crystal, case, method, remark, result
bare Co(0001), "reaction Ru(EtCp)(NC4H4) → C11H12NRu* + H* (by C-H scission; Ru(EtCp)(NC4H4) = (ethylcyclopentadienyl)(pyrrolyl)ruthenium), 0.84 nm² cell", optB88-vdW//r2SCAN+rVV10, r2SCAN+rVV10 missed its lab check on barriers; a higher saddle may lie on the way; crowded by its periodic images, energy of the transition state with respect to the separated reactants -1.45 eV
amorphous SiO2, "reaction Si-O + HF → Si-F + H-O of one molecule with one Si-O bond, at one 1.62 Å bond picked as typical, with the attacked Si bonded to 4 O, and the leaving O to 2 Si at an angle of 128° to the bond", PBE0-D3(BJ) on r2SCAN+rVV10 geometries, "barely checked against measurements; a learned potential made the glass; probably about 0.2 eV too low, to judge by coupled cluster on molecules", ETS (vs. free gas + empty glass) 1.05 eV; Ea (from the molecule's lowest state next to the bond) 1.29 eV
amorphous Al2O3 with 7.2 OH per nm², "reaction WF6 → WF5* + F* at a full inhibitor layer of aniline (bound by aniline + OH* → C6H6N* + H2O; 4.5 per nm²), 1.11 nm² cell", rev-vdW-DF2//r2SCAN+rVV10, not checked against measurements; a higher saddle may lie on the way; one patch of a glass that a learned potential made; the slab has a lower form, "energy of the transition state with respect to the separated reactants 2.37 eV; ΔE‡ (from the adsorbed state) 2.63 eV; ΔETS, inhibited minus uninhibited surface, each at its best site 3.46 eV"
bare (0001) face of ruthenium, "reaction TiI4 → TiI3* + I*, 1.01 nm² supercell", RPBE//r2SCAN+rVV10, r2SCAN+rVV10 missed its lab check on barriers; a lower path may exist, energy of the transition state with respect to the separated reactants -2.88 eV
a-Hf2Si2O5N2, "reaction Hf-N + H2O → Hf-OH + H-N of one molecule with one Hf-N bond, for a single site chosen for its low-energy transition state, bond length 2.01 Å, the Hf under attack bound to 3 O and 2 N and the departing N to 4 Hf, Hf–N–Hf angles to the bond 96°, 103° and 151°", PBE0-D3(BJ) on r2SCAN+rVV10 geometries, "barely checked against measurements; a learned potential made the glass; other bonds change too; probably about 0.2 eV too low, to judge by coupled cluster on molecules; the search is unsure in glasses with a metal; the attacked bond doesn't fully break", ETS (vs. free gas + empty glass) -0.58 eV; Ea (from the molecule's lowest state next to the bond) 0.19 eV
amorphous Si3N4 surface with 4.3 NH2 nm⁻² and 4.3 NH nm⁻², "reaction N-H* + HfCp(NMe2)3 → N-Hf(C5H5)(NMe2)2* + HNMe2 (HfCp(NMe2)3 = (cyclopentadienyl)tris(dimethylamido)hafnium) at a full inhibitor layer of acetylacetone (enol) (bound by Hacac + NH2* → C5H7O2* + NH3; 3.4 per nm²), 1.16 nm² supercell", HSE06-D3(BJ)//r2SCAN+rVV10, "not checked against measurements; from a constrained structure, not a true saddle; its edge-sharing tetrahedra may be unusually reactive; one patch of a glass that a learned potential made; the slab has a lower form", "energy of the transition state with respect to the separated reactants 7.55 eV; ΔE‡ (from the adsorbed state) 8.17 eV; ΔETS, inhibited minus uninhibited surface, each at its best site 8.15 eV"
a-Al2SiO5, "reaction Si-O + H2O → Si-OH + H-O of one molecule with one Si-O bond, representative scissile bond of 1.61 Å, attacked Si center 4-fold coordinated by O, departing O 2-fold by Si with a bond angle of 144°", rev-vdW-DF2 on r2SCAN+rVV10 geometries, "barely checked against measurements; a learned potential made the glass; other bonds change too; probably about 0.2 eV too low, to judge by coupled cluster on molecules; the search is unsure in glasses with a metal; the highest of 2 saddles; a higher saddle may lie on the way", ETS (vs. free gas + empty glass) 1.16 eV
amorphous MoO3 with 4.1 OH per nm² (a model of molybdenum's native oxide), "reaction O-H* + MoCl5 → O-MoCl4* + HCl at a full inhibitor layer of aniline (bound by aniline + OH* → C6H6N* + H2O; 2.7 per nm²), 1.46 nm² cell", r2SCAN+rVV10, "not checked against measurements; a higher saddle may lie on the way; a structure isn't fully relaxed; from a constrained structure, not a true saddle; one patch of a glass that a learned potential made", "energy of the transition state with respect to the separated reactants -0.56 eV; ΔE‡ (from the adsorbed state) 0.61 eV; ΔETS, inhibited minus uninhibited surface, each at its best site -0.27 eV"
clean TiN(100) surface, "reaction MoO2Br2 → MoO2Br* + Br* at a full inhibitor layer of butanethiol (bound by BuSH → C4H9S* + ½ H2; 5.6 per nm²), less one molecule per cell,, 1.78 nm² supercell", optB88-vdW//r2SCAN+rVV10, "not checked against measurements; from a constrained structure, not a true saddle; the inhibitors move aside, over an unknown barrier; the reference layer relaxed to a lower form; the top may be a constrained point on the way into the layer", "energy of the transition state with respect to the separated reactants -0.08 eV; ΔETS, inhibited minus uninhibited surface, each at its best site 3.63 eV"
bare C54-phase TiSi2(001), "reaction Ru(tmm)(CO)3 → Ru(tmm)(CO)2* + CO* (Ru(tmm)(CO)3 = tricarbonyl(trimethylenemethane)ruthenium) at a full inhibitor layer of (dimethylamino)trimethylsilane (bound by SiMe3(NMe2) → SiC3H9* + C2H6N*; 1.3 per nm²), 1.57 nm² supercell", rev-vdW-DF2//r2SCAN+rVV10, "not checked against measurements; from a constrained structure, not a true saddle; the inhibitors move aside, over an unknown barrier; the slab has a lower form", "energy of the transition state with respect to the separated reactants -0.83 eV; ΔETS, inhibited minus uninhibited surface, each at its best site 1.43 eV"
bare Mo(110), "reaction Ru(tmm)(CO)3 → Ru(tmm)(CO)3* (between the inhibitors; Ru(tmm)(CO)3 = tricarbonyl(trimethylenemethane)ruthenium) at a full inhibitor layer of ethanol (bound by EtOH → C2H5O* + ½ H2; 5.9 per nm²), less one molecule per cell,, 1.54 nm² cell", r2SCAN+rVV10, "not checked against measurements; a lower path may exist; the inhibitors move aside, over an unknown barrier; the reference layer relaxed to a lower form; the top may be a constrained point on the way into the layer", energy of the transition state with respect to the separated reactants 0.99 eV; ΔE‡ (from the adsorbed state) 1.35 eV
"disordered RuO2 layer on Ru(0001), with 3.8 OH per nm² (a model of ruthenium's native oxide)", "reaction HfCl4 → HfCl3* + Cl*, 1.57 nm² cell", rev-vdW-DF2//r2SCAN+rVV10, "r2SCAN+rVV10 missed its lab check on barriers; from a constrained structure, not a true saddle; its electronic state is in doubt; one patch of a glass that a learned potential made", energy of the transition state with respect to the separated reactants -1.65 eV
amorphous InGaZnO4 with 6.9 OH/nm², "reaction O-H* + HfCl4 → O-HfCl3* + HCl, 1.16 nm² supercell", ωB97M-V//r2SCAN+rVV10, r2SCAN+rVV10 missed its lab check on barriers; one patch of a glass that a learned potential made; the slab has a lower form, energy of the transition state with respect to the separated reactants -1.77 eV
"a-SiOₓ (x = 1.5, Si44O66 model)", "reaction Si-O + HF → Si-F + H-O of one molecule with one Si-O bond, one bond picked for low TS energy, r = 1.66 Å, attacked Si coordination: 3 O + 1 Si, leaving O coordination: 2 Si, angle at leaving atom: 121°", r2SCAN+rVV10, "barely checked against measurements; the glass is a bond-switching model; probably about 0.2 eV too low, to judge by coupled cluster on molecules; the highest of 2 saddles", ETS (vs. free gas + empty glass) 0.20 eV; Ea (from the molecule's lowest state next to the bond) 0.75 eV
Cu2O(100) with 5.6×10¹⁴ cm⁻² bridging OH (copper native oxide model), "reaction O-H* + MoF6 → O-MoF5* + HF, 1.43 nm² supercell", r2SCAN+rVV10, this method missed its lab check on barriers; a spin crossing wasn't calculated, energy of the transition state with respect to the separated reactants -1.12 eV
amorphous HfO2 with 6.7 OH per nm², "reaction [C6H6N]* + Ru(EtCp)2 → EtCp* + [C6H6N]Ru(EtCp) (Ru(EtCp)2 = bis(ethylcyclopentadienyl)ruthenium) at a full inhibitor layer of aniline (bound by aniline + OH* → C6H6N* + H2O; 4.2 per nm²), 1.19 nm² cell", rev-vdW-DF2//r2SCAN+rVV10, "not checked against measurements; from a constrained structure, not a true saddle; one patch of a glass that a learned potential made", energy of the transition state with respect to the separated reactants 5.12 eV; ΔE‡ (from the adsorbed state) 5.80 eV
organosilicate glass (SiCOH) with 25% of its bridges as Si-CH2-Si (Si32C16O48H32 model), "reaction Si-C + NH3 → Si-NH2 + H-C of one molecule with one Si-C bond, at a typical Si–C linkage of 1.85 Å, target Si bonded to 2 O and 2 C, leaving C to 2 H and 2 Si, with Si–C–X angles of 110°, 110° and 111°", PBE0-D3(BJ) on r2SCAN+rVV10 geometries, "barely checked against measurements; the glass is a bond-switching model; probably about 0.2 eV too low, to judge by coupled cluster on molecules", ETS (vs. free gas + empty glass) 2.17 eV; Ea (from the molecule's lowest state next to the bond) 2.67 eV
"a-Si2N2O surface with 1.7 NH2 nm⁻², 3.4 OH nm⁻² and 3.4 NH nm⁻²", "reaction O-H* + BCl3 → O-BCl2* + HCl, 1.18 nm² supercell", HSE06-D3(BJ)//r2SCAN+rVV10, "r2SCAN+rVV10 missed its lab check on barriers; a lower path may exist; a proton moves first, over the path's highest saddle; its edge-sharing tetrahedra may be unusually reactive; one patch of a glass that a learned potential made; the slab has a lower form", "transition-state energy (relative to the separated reactants, after a proton's move) -1.36 eV; transition-state energy of a proton's move on adsorption (relative to the separated reactants) -0.95 eV"
organosilica glass (SiCOH) with Si:CH3 = 3:2 (model composition Si27C18O45H54), "reaction Si-O + CH3OH → Si-OCH3 + H-O of one molecule with one Si-O bond, representative scissile bond of 1.62 Å, attacked Si center 4-fold coordinated by O, departing O 2-fold by Si with a bond angle of 145°", r2SCAN+rVV10, "barely checked against measurements; the glass is a bond-switching model; probably about 0.2 eV too low, to judge by coupled cluster on molecules", ETS (vs. free gas + empty glass) 1.30 eV; Ea (from the molecule's lowest state next to the bond) 1.87 eV
bare Cu(111), "reaction [C5H7O2]* + Ru(tmm)(CO)3 → [C5H7O2]Ru(tmm)(CO)2* + CO (Ru(tmm)(CO)3 = tricarbonyl(trimethylenemethane)ruthenium) at a full inhibitor layer of acetylacetone (enol) (bound by Hacac → C5H7O2* + ½ H2; 2.7 per nm²), 1.48 nm² cell", rev-vdW-DF2//r2SCAN+rVV10, "not checked against measurements; from a constrained structure, not a true saddle", energy of the transition state with respect to the separated reactants 1.75 eV; ΔE‡ (from the adsorbed state) 2.06 eV
hydroxylated m-ZrO2(-111) surface (4.5 bridging OH/nm²), "reaction O-H* + HfCl4 → O-HfCl3* + HCl at a full inhibitor layer of acetylacetone (enol) (bound by Hacac + OH* → C5H7O2* + H2O; 3.0 per nm²), less one molecule per cell,, 1.33 nm² supercell", ωB97M-V//r2SCAN+rVV10, not checked against measurements; a lower path may exist; the reference layer relaxed to a lower form; the top may be a constrained point on the way into the layer, "energy of the transition state with respect to the separated reactants -1.30 eV; ΔETS, inhibited minus uninhibited surface, each at its best site 1.11 eV"
a-SrTiO3, "reaction Sr-O + H2O → Sr-OH + H-O of one molecule with one Sr-O bond, one 2.76 Å bond, chosen for its low-lying saddle point, between the attacked Sr (bonded to 7 O) and the leaving O (bonded to 2 Ti and 2 Sr, at 93°, 95° and 135° to the bond)", r2SCAN on r2SCAN+rVV10 geometries, "barely checked against measurements; a learned potential made the glass; other bonds change too; probably about 0.2 eV too low, to judge by coupled cluster on molecules; the search is unsure in glasses with a metal; the attacked bond doesn't fully break", ETS (vs. free gas + empty glass) -0.49 eV; Ea (from the molecule's lowest state next to the bond) 0.24 eV
amorphous LaAlO3, "reaction La-O + H2O → La-OH + H-O of one molecule with one La-O bond, mean over 2 typical bonds", PBE0-D3(BJ) on r2SCAN+rVV10 geometries, "barely checked against measurements; a learned potential made the glass; probably about 0.2 eV too low, to judge by coupled cluster on molecules; the search is unsure in glasses with a metal; many such bonds gave no path; the molecule may have easier ways to react; at some sites the attacked bond doesn't fully break; at some sites a higher saddle may lie on the way", ETS (vs. free gas + empty glass) 0.20 eV
clean (10-10)-oriented Al0.25Ga0.75N surface, "reaction NH3(g) → NH2* + H* (dissociative adsorption; NH2 goes to the Ga atom and H to the N atom) at two bonded surface atoms (bare Ga and bare N), 1.29 nm² surface cell", rev-vdW-DF2//r2SCAN+rVV10, r2SCAN+rVV10 missed its lab check on barriers; one random arrangement of the alloy, ETS − E(separated reactants) -0.70 eV; backward reaction barrier 1.24 eV
"native oxide of Co metal (wurtzite CoO(0001) model, 5.7 bridging OH groups per nm²)", "reaction [C6H5N]H* + Hf(NMe2)4 → [C6H5N]Hf(NMe2)3* + HNMe2 (Hf(NMe2)4 = tetrakis(dimethylamido)hafnium) at a full inhibitor layer of aniline (bound by aniline + OH* → C6H6N* + H2O; 3.6 per nm²), 1.40 nm² supercell", HSE06-D3(BJ)//r2SCAN+rVV10, not checked against measurements, energy of the transition state with respect to the separated reactants 2.02 eV; ΔE‡ (from the adsorbed state) 2.89 eV; adsorbed-product state energy with respect to the isolated reactants 1.91 eV; overall energy change of reaction from isolated reactants to isolated products 1.50 eV
bare (110) face of tungsten, "reaction [C2H3O2]* + WCl5 → Cl* + [C2H3O2]WCl4* at a full inhibitor layer of acetic acid (bound by AcOH → C2H3O2* + ½ H2; 7.4 per nm²), less one molecule per cell,, 1.48 nm² supercell", optB88-vdW//r2SCAN+rVV10, "not checked against measurements; a structure isn't fully relaxed; from a constrained structure, not a true saddle; the true top may be higher", energy of the transition state with respect to the separated reactants 0.77 eV